Computed values

B2S2O9 (space group C2); MS1 (remark: doubtful); hole effective mass mh* harmonically averaged over directions: 3.018 m₀
BeCu2SiTeSe3 (space group P1); PBEsol; hole effective mass mh* harmonically averaged over directions: 0.256 m₀
LuI3 (space group P63/m), +1.8% shear strain between [0001] and [11-20]; rev-vdW-DF2; hole effective mass mh* harmonically averaged over directions: 0.435 m₀; strain-induced change in total energy: 0.407 meV per atom; shear stress τ: 0.178 GPa
C12H10Cl2ZnN2O4 (space group P-1); r2SCAN (remark: doubtful); hole effective mass mh* harmonically averaged over directions: 1.528 m₀